Computed values

## SrZn₂As₂ (space group P3̄m1)
AFQMC on cohesion (against r2SCAN) results
correction by AFQMC to the cohesive energy: -0.05 eV per atom

## (133̄) Mg₃Se₂S surface (space group Cc)
r2SCAN results
surface energy: 0.58 J/m2

## DyAg2Al2 (space group P4/nmm), (113) surface
r2SCAN results
surface energy: 1.29 J/m2

## CeNi₄Ga (space group Cmmm)
r2SCAN results
remark: the magnetic order is undecided
net magnetic moment: 0.00 μB/atom

## AgSn₂Te₃ (space group Immm)
the RPA on the volume (on r2SCAN's orbitals) results
volume by the RPA: 28.42 Å³ per atom

## BaW2O6 (space group C2/m), (11-1) surface
r2SCAN results
ionization energy: 4.87 eV

## MnCo2Al4 (space group R-3m)
r2SCAN results
formation energy: -0.41 eV/atom

## Co3SnB (space group Pm-3m), (310) surface
r2SCAN results
work function: 4.66 eV

## Sc2NCl (space group R-3m)
the RPA on the bulk modulus (on r2SCAN's orbitals) results
bulk modulus by the RPA: 100.5 GPa

## (100) BaSn₃S₄ surface (space group P2₁/m)
r2SCAN+rVV10 results
surface energy: 0.37 J/m2

## Li₂ZrS₃ (space group C2/m)
r2SCAN results
density: 3.09 g/cm³
energy above competing phases: -49 meV/atom
cohesive energy: 4.68 eV/atom

## LaPdPtGa2 (space group P4/nmm), (113) surface
r2SCAN results
surface energy: 1.23 J/m2

## BiGeTe₃ (space group R3̄)
optB86b-vdW results
calculated band gap: 0.17 eV

## SrPt₂ (space group Fd3̄m)
r2SCAN results
bulk modulus: 131 GPa

## (112̄3) Li₆MgGa₂ surface (space group R3̄m)
r2SCAN results
work function: 3.29 eV

## (111) In₂GeI₈ surface (space group C2/m)
r2SCAN+rVV10 results
surface energy: 0.16 J/m2